Within r²SCAN+rVV10, a full inhibitor layer of CF3C2H4SH (bound by CF3C2H4SH → C3H4SF3* + ½ H2) on bare tungsten(110) (lateral cell area 1.48 nm², 6.1 molecules per square nanometre) (remark: this method missed its lab check on layers' densities and losses; its electronic state is in doubt) is found to have an average reaction energy per molecule of -2.47 eV and an adsorption reaction energy of the weakest-bound molecule in the layer (negative = exothermic) of -2.25 eV.

Within optB88-vdW//r²SCAN+rVV10, a full inhibitor layer of butylphosphonic acid (bound by BuPO3H2 → PC4H10O3* + ½ H2) on bare Ru(0001) (1.57 nm² cell, 5.7 molecules per nm²) (remark: r2SCAN+rVV10 missed its lab check on layers' densities and losses) is found to have an average reaction energy per molecule of -2.17 eV and an adsorption reaction energy of the weakest-bound molecule in the layer (negative = exothermic) of -2.76 eV.

Within r²SCAN+rVV10, a full inhibitor layer of diethyl disulfide (bound by Et2S2 → 2 C2H5S*) on clean (100) surface of TiN (lateral cell area 1.78 nm², 2.8 molecules per square nanometre) (remark: this method missed its lab check on layers' densities and losses; its electronic state is in doubt) is found to have an average reaction energy per molecule of -2.77 eV and an adsorption reaction energy of the weakest-bound molecule in the layer (negative = exothermic) of -2.45 eV.

Within ωB97M-V//r²SCAN+rVV10, a full inhibitor layer of aniline (bound by aniline → C6H6N* + H*) on bare amorphous Al2O3 substrate (lateral cell area 1.11 nm², 2.7 molecules per square nanometre) (remark: r2SCAN+rVV10 missed its lab check on layers' densities and losses; one patch of a glass that a learned potential made) is found to have an average reaction energy per molecule of -1.56 eV and an adsorption reaction energy of the weakest-bound molecule in the layer (negative = exothermic) of -1.28 eV.

Within r²SCAN+rVV10, a full inhibitor layer of pinacolborane (bound by HBpin → BC6H12O2* + ½ H2) on bare molybdenum(110) (lateral cell area 1.54 nm², 2.6 molecules per square nanometre) (remark: this method missed its lab check on layers' densities and losses; this form may be reached only by further steps) is found to have an average reaction energy per molecule of -2.12 eV and an adsorption reaction energy of the weakest-bound molecule in the layer (negative = exothermic) of -2.15 eV.

Within ωB97M-V//r²SCAN+rVV10, a full inhibitor layer of trimethoxy(propyl)silane (bound by Si(nPr)(OMe)3 + H* → SiC5H13O2* + CH4O) on a-SiO2 (4.1 OH/nm²) (lateral cell area 1.45 nm², 2.8 molecules per square nanometre) (remark: r2SCAN+rVV10 missed its lab check on layers' densities and losses; one patch of a glass that a learned potential made; the slab has a lower form; this layer may not form) is found to have an average reaction energy per molecule of -0.79 eV and an adsorption reaction energy of the weakest-bound molecule in the layer (negative = exothermic) of -0.87 eV.

A full inhibitor layer of hexafluoroacetylacetone (enol) (bound by Hhfac + OH* → C5HO2F6* + H2O) on a-HfO2 (6.7 OH/nm²) (lateral cell area 1.19 nm², 2.5 molecules per square nanometre) was studied in ωB97M-V//r²SCAN+rVV10 (remark: r2SCAN+rVV10 missed its lab check on layers' densities and losses; one patch of a glass that a learned potential made), where its average reaction energy per molecule equals -0.95 eV and its adsorption reaction energy of the weakest-bound molecule in the layer (negative = exothermic) equals -0.92 eV.

Within RPBE//r²SCAN+rVV10, a full inhibitor layer of benzenethiol (bound by PhSH → C6H5S* + ½ H2) on bare copper(111) (lateral cell area 1.48 nm², 5.4 molecules per square nanometre) (remark: r2SCAN+rVV10 missed its lab check on layers' densities and losses; the full layer is bonded otherwise than a lone molecule) is found to have an average reaction energy per molecule of 0.44 eV and an adsorption reaction energy of the weakest-bound molecule in the layer (negative = exothermic) of 1.83 eV.

Within HSE06-D3(BJ)//r²SCAN+rVV10, a full inhibitor layer of HCOOH (bound by HCOOH + NH2* → CHO2* + NH3) on a-Si3N4 with 4.3 NH2/nm² and 4.3 NH/nm² (lateral cell area 1.16 nm², 4.3 molecules per square nanometre) (remark: r2SCAN+rVV10 missed its lab check on layers' densities and losses; one patch of a glass that a learned potential made; the slab has a lower form) is found to have an average reaction energy per molecule of -0.42 eV and an adsorption reaction energy of the weakest-bound molecule in the layer (negative = exothermic) of -0.32 eV.

Within rev-vdW-DF2//r²SCAN+rVV10, a full inhibitor layer of acetic acid (bound by AcOH + H* → C2H3O2* + H2) on Si(100)-(2×1):H with one H per dimer atom (lateral cell area 1.18 nm², 6.8 molecules per square nanometre) (remark: r2SCAN+rVV10 missed its lab check on layers' densities and losses; this layer may not form) is found to have an average reaction energy per molecule of -0.71 eV and an adsorption reaction energy of the weakest-bound molecule in the layer (negative = exothermic) of -0.68 eV.